HfCl4 adsorbed on a full inhibitor layer of methanethiol (bound by MeSH + OH* → CH3S* + H2O; 3.3 per nm²) on amorphous HfO2 with 6.7 OH/nm² (1.19 nm² of surface per supercell) was studied in transition-state theory on rev-vdW-DF2//r2SCAN+rVV10 (remark: not checked against measurements; one patch of a glass that a learned potential made; with estimated vibrations), where its activation energy for molecular desorption from the Arrhenius equation at 250 °C equals 1.19 eV, its log10 of the rate coefficient for molecular desorption in s⁻¹ at 150 °C equals 3.5, its log10 of the rate coefficient for molecular desorption in s⁻¹ at 250 °C equals 6.2 and its log10 of the rate coefficient for molecular desorption in s⁻¹ at 350 °C equals 8.0.